Computed values

## Ba8Nb7O24 (space group P-3m1), (0001) surface
PET-MAD results
ΔE$_{ads}$ of undissociated CH$_4$ (relaxed and computed with an ML potential): -0.34 eV

## CoPd$_3$ (space group No. 221)
DFT (r2SCAN) results
density: 11.03 g/cm³
atomization energy per atom: 4.25 eV per atom

## BeCdSi2As4 (space group I-4), (100) surface
DFT (r2SCAN) results
specific surface energy: 0.70 J m-2

## Sc$_2$Mg$_4$C (space group No. 166)
DFT (r2SCAN) results
formation energy from the elements: -0.24 eV per atom